rev-vdW-DF2 predicts that the band of the C-O stretch of O bonded to C and Hf (mixed with the Hf-O stretch of O bonded to C and Hf; one mode per cell) at the reacting site after the step O-HfCl3* + tBuOH → O-HfCl2(OtBu)* + HCl (earlier: HfCl4 binds at O-H and loses Cl as HCl) on α-cristobalite SiO<sub>2</sub>(101) surface with 4.9 single silanol groups per nm² (A<sub>cell</sub> = 1.6 nm²) (remark: such values missed their lab check in r2SCAN+rVV10; the product may have lower forms) has a wave number (harmonic) of 914 cm⁻¹.
r2SCAN meta-GGA gives the N<sub>i</sub>–Ga<sub>Al</sub> complex in wurtzite aluminum nitride (#186) (charge +3, C1 symmetry, atom: the defect's N, with 1 N and 1 Al as neighbours) (remark: the structure may be metastable in r2SCAN) a bond angle θ(N-N-Al) of 105 degrees.
DFT-LDA gives ZrO<sub>2</sub>:Be (Pca2₁, 3.12% cation-site substitution, 1.56% of O sites vacant for charge balance) (biaxially strained (+2%) (001) film, single Zr<sub>31</sub>BeO<sub>63</sub> SQS, coherent polarization reversal through the tetragonal structure) (remark: not checked against measurements; the tetragonal structure is distorted) an energy of the polarization-reversed state with respect to the starting state, for a fixed dopant arrangement of 2.9 meV per formula unit and a spontaneous polarisation along c, taken as half the switched charge of 45.8 μC/cm².
r2SCAN+rVV10//rev-vdW-DF2 gives solid Na(C10H20O5)(hfac) (C10H20O5 has SMILES C1COCCOCCOCCOCCO1) (molecular crystal, P-1, Z = 2 (primitive cell), ordered model of the disordered structure) (remark: the same calculation in rev-vdW-DF2 missed its lab check on differences between like compounds; melting and decomposition are ignored) a log₁₀(P<sub>sat</sub>/Pa) at 25 °C of -9.3, a log₁₀(P<sub>sat</sub>/Pa) at 125 °C of -2.2, a log₁₀(P<sub>sat</sub>/Pa) at 175 °C of 0.1, a log₁₀(P<sub>sat</sub>/Pa) at 225 °C of 1.9 and a T<sub>sub</sub>(P<sub>vap</sub> = 1 Torr) of 503 K.